First-principles data

LaPd5CuSn (P4/mmm, #123) | r2SCAN | net moment: 0.00 μB/atom